DFT results

r2SCAN+rVV10 gives chromium in an interstitial position in orthorhombic GeSe a distance from the Cr atom to its nearest neighbour, Ge (charge +3) of 2.48 Å and a distance from the Cr atom to its nearest neighbour, Se (charge -1) of 2.43 Å.